Calculated properties

formula  symmetry  case  method  remark  result
sapphire (Al₂O₃)  -  nitrogen in an interstitial position, charge +2, spin 1/2, about C1 symmetry, nucleus: Al with 6 O at 1.81 to 2.03 Å, 2.55 Å from the atom with the most spin  HSE  a lower, rearranged state exists  quadrupole coupling eQVzz/h of ²⁷Al 4.08 MHz; field-gradient asymmetry η 0.30; net spin on the atom (in its Voronoi cell) 0.007 electrons; net s spin on the atom (in its PAW sphere) 0.003 electrons; net p spin on the atom (in its PAW sphere) 0.004 electrons; net d spin on the atom (in its PAW sphere) 0.002 electrons
wurtzite AlN  #186  substitutional chlorine impurity at the nitrogen site, charge +1, spin 1/2, about Cs symmetry, nucleus: Al with 4 N at 1.90 to 1.93 Å and 1 Al at 2.59 Å, 2.59 Å from the atom with the most spin, mean of 2 alike  PBEsol on HSE06 geometries  -  quadrupole coupling eQVzz/h of ²⁷Al 2.53 MHz; net spin on the atom (in its Voronoi cell) 0.092 electrons
HfSiO4  I41/amd  Al on Si's site, charge +1, spin 1, about C2 symmetry, nucleus: Al with 4 O at 1.68 to 1.79 Å, part of the defect, 1.79 Å from the atom with the most spin  DD-PBE0 on HSE06 geometries  a lower, rearranged state exists  quadrupole coupling eQVzz/h of ²⁷Al -19.9 MHz; net spin on the atom (in its Voronoi cell) -0.005 electrons